Calculated properties

compound & case & functional & remark & result \\
\hline
bare TiN(100) & reaction Y(MeCp)3 → Y(MeCp)2* + MeCp* (Y(MeCp)3 = tris(methylcyclopentadienyl)yttrium) at a full inhibitor layer of aniline (bound by aniline → C6H6N* + ½ H2; 4.5 per nm²), 1.78 nm² cell & rev-vdW-DF2//r2SCAN+rVV10 & not checked against measurements; a surface atom is drawn up, over an unknown barrier; from a constrained structure, not a true saddle; its electronic state is in doubt & transition-state energy relative to the separated reactants 5.00 eV; reaction barrier from the adsorbed state 5.48 eV; shift of the transition-state energy by the inhibitor, inhibited less uninhibited surface, each at its best site 5.37 eV \\
hydroxylated monoclinic HfO₂(1̄11) surface with 2.3 terminal and 2.3 bridging OH groups per nm² & reaction Hf(NMe2)4 → Hf(NMe2)3* + NMe2* (Hf(NMe2)4 = tetrakis(dimethylamido)hafnium) at a full inhibitor layer of (dimethylamino)trimethylsilane (bound by SiMe3(NMe2) + H* → SiC3H9* + C2H7N; 3.1 per nm²), surface cell area 1.31 nm² & r2SCAN+rVV10 & not checked against measurements; from a constrained structure, not a true saddle & transition-state energy relative to the separated reactants 3.81 eV; reaction barrier from the adsorbed state 4.47 eV; shift of the transition-state energy by the inhibitor, inhibited less uninhibited surface, each at its best site 6.09 eV \\
clean W(110) & reaction MoCl5 → MoCl4* + Cl* at a full inhibitor layer of butanal (bound by butanal → C4H7O* + ½ H2; 4.0 per nm²), less one molecule per cell,, surface cell area 1.48 nm² & optB88-vdW//r2SCAN+rVV10 & not checked against measurements; other bonds change too; the inhibitors move aside, over an unknown barrier & transition-state energy relative to the separated reactants -3.19 eV; reaction barrier from the adsorbed state 0.78 eV; shift of the transition-state energy by the inhibitor, inhibited less uninhibited surface, each at its best site 2.80 eV; ΔE_rxn (separated reactants → adsorbed products) -3.14 eV \\
bare Ru(0001) & reaction Ru(EtCp)2 → C14H17Ru* + H* (by C-H scission; Ru(EtCp)2 = bis(ethylcyclopentadienyl)ruthenium) at a full inhibitor layer of 1,3-diisopropylimidazol-2-ylidene (bound by IiPr → C9H15N2* + ½ H2; 1.9 per nm²), 1.57 nm² cell & r2SCAN+rVV10 & not checked against measurements & transition-state energy relative to the separated reactants 0.61 eV; reaction barrier from the adsorbed state 1.28 eV; shift of the transition-state energy by the inhibitor, inhibited less uninhibited surface, each at its best site 2.91 eV; ΔE_rxn (separated reactants → adsorbed products) 0.08 eV \\
bare Cu(111) & reaction SiH2(NEt2)2 → C8H21N2Si* + H* (by C-H scission; SiH2(NEt2)2 = bis(diethylamino)silane) at a full inhibitor layer of aniline (bound by aniline → C6H6N* + ½ H2; 5.4 per nm²), less one molecule per cell,, 1.48 nm² cell & rev-vdW-DF2//r2SCAN+rVV10 & not checked against measurements & transition-state energy relative to the separated reactants 1.91 eV; reaction barrier from the adsorbed state 2.45 eV; shift of the transition-state energy by the inhibitor, inhibited less uninhibited surface, each at its best site 2.13 eV; ΔE_rxn (separated reactants → adsorbed products) 1.50 eV \\
methylated a-SiO₂ (SiOCH model) with 2.8 Si-CH₃ and 1.4 OH per nm² & reaction O-[C3H9Si]* + Cu(hfac)2 → O-Cu(hfac)* + [C3H9Si]hfac (Cu(hfac)2 = bis(hexafluoroacetylacetonato)copper) at a full inhibitor layer of (dimethylamino)trimethylsilane (bound by SiMe3(NMe2) + H* → SiC3H9* + C2H7N; 0.7 per nm²), surface cell area 1.45 nm² & r2SCAN+rVV10 & not checked against measurements; an unconfirmed saddle; one patch of a glass that a learned potential made; the slab may have a lower form & transition-state energy relative to the separated reactants 0.94 eV \\
clean Mo(110) & reaction MoF6 → MoF5* + F* at a full inhibitor layer of acetylacetone (enol) (bound by Hacac → C5H7O2* + ½ H2; 3.3 per nm²), surface cell area 1.54 nm² & optB88-vdW//r2SCAN+rVV10 & not checked against measurements & transition-state energy relative to the separated reactants 0.22 eV; shift of the transition-state energy by the inhibitor, inhibited less uninhibited surface, each at its best site 2.96 eV \\